Calculated properties

crystal & space group & functional & result \\
\hline
TbLa$_2$Cs$_3$Se$_6$ & C2/m & r²SCAN+rVV10 & electron occupation of the 5p subshell per cesium atom 6.0; barycentre of the filled part of the Cs 5p band referenced to the valence band edge E$_v$ -7.97 eV; electron occupation of the 5d subshell per lanthanum atom 1.7; electron occupation of the 4f subshell per lanthanum atom 0.2; barycentre of the filled part of the La 4f band referenced to the valence band edge E$_v$ -0.64 eV; electron occupation of the 5d subshell per terbium atom 1.8 \\
Mo$_3$Nb$_4$Ta$_4$ & C2/m & DFT-r2SCAN & shear modulus μ 52.6 GPa; modulus of elasticity in tension 146 GPa; Poisson coefficient 0.38; ρ 12.1 g/cm^3; bulk modulus (K) 207 GPa; universal anisotropy index (5G_V/G$_R$ + K$_V$/K$_R$ − 6) 0.48 \\
CuC$_5$O$_2$N$_2$H$_3$Br & Pmc2$_1$ & r²SCAN+rVV10 & shortest C–H distance 1.07 Å; shortest C–O distance 1.26 Å; shortest C–N distance 1.33 Å; shortest Cu–N distance 2.10 Å; shortest Cu–Br distance 2.58 Å \\
Ga$_3$Ni$_4$Y$_2$Si & P$\bar{4}$m2 & DFT-r2SCAN & mean Y Bader volume 15.0 Å^3; mean Ni Bader volume 15.7 Å^3; mean Ga Bader volume 15.9 Å^3; mean Si Bader volume 16.0 Å^3 \\
Hf3CN2 & Immm & DFT-r2SCAN & shear modulus μ 190 GPa; modulus of elasticity in tension 462 GPa; Poisson coefficient 0.21; ρ 13.4 g/cm^3; bulk modulus (K) 269 GPa; universal anisotropy index (5G_V/G$_R$ + K$_V$/K$_R$ − 6) 0.09 \\
PdCa$_3$Sr & Pm & DFT-r2SCAN & ρλ along the worst axis 34.2 ×10⁻¹⁶ Ω m² \\
tetragonal CsAuI3 perovskite & I4/mmm & r²SCAN+rVV10 & mean Cs Bader volume 41.7 Å^3; mean Au Bader volume 23.1 Å^3; mean I Bader volume 45.9 Å^3 \\
Ca2Zn5Ge & Cmcm & DFT-r2SCAN & hyperbolic spectral bandwidth Δ(ħω) 0.00 eV; average imaginary part of the interband relative permittivity (800–2500 nm) 43 \\
ScNiAs & Pnma & DFT-r2SCAN & interband ε$_2$ at 3 eV 14; interband ε$_2$ at 5 eV 8.3 \\
Au$_5$Cs$_8$H & I$\bar{4}$ & DFT-r2SCAN & g(E$_F$) 0.95 per eV per atom \\
LuTeCl & Pmmn & r²SCAN+rVV10 & mean atomic volume 31.2 Å³/atom \\
Zn$_2$Rh$_3$Ti$_2$ & C2/m & DFT-r2SCAN & mean atomic volume 14.4 Å³/atom \\
LaCa & Pmmn & DFT-r2SCAN & magnitude of e²qQ/h at the La site 42.6 MHz; highest La NQR frequency 9.11 MHz \\
Bi$_6$MgO$_{20}$P$_4$ & P$\bar{1}$ & DFT-r2SCAN & average electron effective mass 1.40 m0 \\
Zn$_6$Pt$_5$ & Immm & DFT-r2SCAN & interband ε$_2$ at 0.5 eV 54; interband ε$_2$ at 0.75 eV 40; interband ε$_2$ at 1 eV 41; interband ε$_2$ at 1.25 eV 30; interband ε$_2$ at 1.5 eV 25; interband ε$_2$ at 2 eV 15 \\
PaCs$_2$Br$_2$Cl$_4$ & C2/m & r²SCAN+rVV10 & B/G 2.09; longitudinal speed of sound 2.53 km/s; transverse acoustic velocity 1.37 km/s; v$_m$ 1.53 km/s; Debye temperature θ$_D$ 141 K; minimum lattice thermal conductivity 0.28 W m⁻¹ K⁻¹ \\